1. Ga2ScAlO6 in C2/m, on the lattice of Lu2ScAlO6: CAM-B3LYP calculated band gap 5.65 eV
2. MnGeCl$_{4}$ in C2/m, monoclinic: HSE largest spin moment on one atom 4.614 μB
3. BP in P6$_{3}$/mmc, hexagonal, (0001) in-plane biaxial strain of +0.75%: r2SCAN+rVV10 strain normal to the (0001) plane -0.047 %
4. C18H14O2S2 in P-1, at 2 GPa: r2SCAN+rVV10 hole mass (harmonic mean over directions) 1.335 m_e